Formula	Symmetry	Method	Formation energy [eV atom⁻¹]
BaPbSn2O6	Amm2	r²SCAN	-2.05